Computed values

a-InGaZnO4 (low density, 5.24 g/cc), O atom (bonded to 2 In and 1 Ga; 3.67 Å from the defect) at an O vacancy holding one H (charge +1; as H on metal; the missing O was bonded to 1 Ga and 2 Zn; nearest metals Ga at 1.6 Å, Zn at 2.0 Å, Zn at 2.1 Å, Zn at 3.4 Å and Ga at 3.6 Å)
functional: r²SCAN
remark: such values missed their lab check; a learned potential made the glass
¹⁷O C_Q: 4.03 MHz
asymmetry parameter η of the electric field gradient tensor: 0.85

(101)-oriented α-cristobalite SiO2 with a single-silanol surface concentration of 4.9 × 10¹⁴ cm⁻², O atom (in C2HO3Ru; bonded to C; one of 2 alike) of the adsorbed product of the step O-Ru(C5H5)(CO)2* + H2O → O-Ru(OH)(CO)2* + CpH (earlier: RuCpEt(CO)2 binds at O-H and loses Et as C2H6), at a coverage of 0.61/nm²
functional: HSE06 ΔSCF on r²SCAN+rVV10 geometries
remark: not checked against measurements; the product may have lower forms
core-level O 1s binding-energy shift (relative to O bonded to C in gaseous RuCpEt(CO)2): 1.45 eV